First-principles data

1. cubic ZnTe (F-43m), H_i, at the chemical-potential limit giving the lowest formation energy, Δμ(H) = -0.71 eV (elemental reference): r2SCAN+rVV10 with HSE06 band edges (remark: not checked against measurements) ΔEf(q = +1) with the Fermi energy at the VBM 1.28 eV, ΔEf(q = -1) with the Fermi energy at the VBM 3.35 eV, E_form (EF at midgap) 2.19 eV